diamond cubic Si (Fd-3m), S_Si-B_Si associate, charge +1, C3v symmetry, local vibrational mode: the only one, 2-fold degenerate by RPBE at r2SCAN's lattice → harmonic wavenumber for a supercell of 64 lattice sites with single-k-point sampling 693 1/cm
α-cristobalite SiO2(101) with 4.9 NH2 per nm², band of the Si-N stretch of NH2 bonded to Si (mixed with the motion of the slab's own bonds; 7 modes per cell), 1.6 nm² cell by DFT-PBEsol (remark: such values missed their lab check in r2SCAN+rVV10; one of several forms of this termination) → harmonic vibrational frequency (intensity-weighted average) 848 1/cm
β-Si3N4, P_Si-C_Si associate, charge 0, C1 symmetry, local vibrational mode: the highest of 4, mainly a stretch of N-P by PBEsol at r2SCAN's lattice → ω_harm 1265 1/cm